Computed values

GeSeTe in Pmm2, free-standing 2D crystal, 3 layers / r²SCAN+D3(BJ) / mean NN distance: 2.469 Å / thickness between the outermost atoms: 14.98 Å / mean interlayer distance: 5.881 Å
Ag3PO4 in R3c, As substituting for P, 1 in 8 / SG4 / calculated widest DOS gap near the Fermi level EF: 0.483 eV / calculated energy of the lowest unoccupied state relative to the highest occupied state: 0.483 eV
TaWS3Se in Cm, free-standing 2D crystal, 3 layers / rVV10 (remark: doubtful) / WF: 5.96 eV
Sc4BiSb2 in I-42d, neutral Sc interstitial, 28-atom cell / r²SCAN+SOC / DOS within ~0.4 eV of EF: 0.954 states/eV per atom
La2ScIr4Ga3 in C222, Pd substituting for Ir (site 3 of 3), 1 in 12 / HSE06 / DOS within ~0.4 eV of EF: 0.416 states/eV per atom
GdPdSb, (10-10) film, about 8 Å thick, with Ni for the outermost Pd / r2SCAN / largest atomic spin magnetic moment: 6.837 μ_B
V2CdBr6, free-standing 2D crystal / r2SCAN / largest atomic spin magnetic moment: 2.714 μ_B
Nb2MoCo in Fm-3m / r2SCAN / bulk modulus K: 200 GPa
Ga7P2As4Sb in R3m, Pb substituting for Ga (site 3 of 7), 1 in 21 / PBEsol (remark: doubtful: it relaxed to a cell whose proportions differ from the given one's by over 8%) / net spin magnetic moment per cell: 0.281 μ_B / largest atomic spin magnetic moment: 0.035 μ_B
Co5Pd3(11-20) slab in R3m, 3.9 Å film / r²SCAN+rVV10 / DOS within ~0.2 eV of EF: 0.871 states/eV per atom / electron spin polarization in an energy window around EF: -59.33 % / largest atomic spin magnetic moment: 2.235 μ_B
Cd3ZnSSe3 in Pm, neutral selenium-site vacancy (site 1 of 3), 32-atom cell / HSE06 / average outward displacement of the defect's nearest neighbors: -0.241 Å / max. displacement of host atoms: 0.666 Å
Rb3AuI2 in I4/mmm, neutral H interstitial, 30-atom cell / r2SCAN / net spin magnetic moment per cell: 1 μ_B / largest atomic spin magnetic moment: 0.144 μ_B
TiCoAs in Pnma / r2SCAN / volume per atom: 13.3 A^3/atom
LaUAs2(110) slab in P4/mmm, 8.8 Å film / PBEsol / mean NN distance: 2.884 Å / film thickness t from the outermost nuclear positions: 6.193 Å / minimum interatomic distance: 2.765 Å
ZrVSi2O7 in C2, neutral zirconium self-interstitial, 33-atom cell / r2SCAN / max. displacement of host atoms: 2.077 Å
Al3As2Sb in P6_3mc, neutral antimony-site vacancy, 48-atom cell / AM05 (remark: doubtful: the moment doesn't fit the electron count, so bands are partly filled on this k-mesh) / net spin magnetic moment per cell: 0.778 μ_B / largest atomic spin magnetic moment: 0.050 μ_B
Cs2HgF5 in P4/mmm, indium atom occupying a mercury lattice site, 1 in 4 / HSE06 / DOS within ~0.4 eV of EF: 0.270 states/eV per atom
AgMnTiS4 in Imma, Pb substituting for Ag, 1 in 4 / SevenNet-l3i5 (machine-learned potential) / energy of substitution: 0.05 eV
Cd2HgS2Te in I-4m2, Sb substituting for Te, 1 in 5 / r2SCAN / net spin magnetic moment per cell: 1 μ_B / largest atomic spin magnetic moment: 0.249 μ_B
Mn3Ir3Co3PbSi2 in Imm2 / MACE-MPA-0 (machine-learned potential) / bulk modulus K: 196 GPa
D88 Zr5Si3, copper atom occupying a silicon lattice site, 1 in 12 / OFR2 (remark: doubtful: it includes the strain energy of another functional's geometry) / energy of substitution: 2.18 eV
MoRh2Cu in I4/mmm / BEEF-vdW / DOS within ~0.4 eV of EF: 0.662 states/eV per atom
ordered FeSi0.25Ge0.75 in R3 / r2SCAN / magnetic moment: 0.79 μB per atom
Cu7GaSi2 in I4/mmm, Pb substituting for Ga, 1 in 5 / r2SCAN / DOS within ~0.4 eV of EF: 0.291 states/eV per atom
Ta4AuSiC2 in P-6m2, (11-20) surface, 4.8 Å film / HSE06 (remark: doubtful: it includes the strain energy of another functional's geometry) / specific surface energy: 2.60 J/m²
BaTiH4 in R-3m, (11-20) surface, 6.9 Å film / BLYP (remark: doubtful: it includes the strain energy of another functional's geometry) / specific surface energy: -0.32 J/m²
Hf2ZrTiO8 in Imm2 / PBEsol / highest Gamma-point phonon wavenumber of the calculated cell: 796.7 cm⁻¹ / ΔH_mix relative to Hf3TiO8 (Immm) and Zr3TiO8 (Immm): 1.366 meV/atom
In2AlNP2(010) slab in Imm2, 5.9 Å film / LDA / WF: 4.78 eV
Fe2CoPtB2(110) slab in Fmm2, 3.7 Å film / HSE06 / DOS within ~0.2 eV of EF: 0.293 states/eV per atom / electron spin polarization in an energy window around EF: -21.48 % / largest atomic spin magnetic moment: 3.238 μ_B
LiC6(10-10) slab in P6/mmm, 11.2 Å film / WC (remark: doubtful: it includes the strain energy of another functional's geometry) / specific surface energy: 4.32 J/m²
ZnSiAsP in I2_12_12_1 / mBEEF / volume per atom: 20.1 A^3/atom
FeRh2Co in I-4m2, (100) surface, 3.6 Å film / PBEsol / magnetic moment: 1.61 μB per atom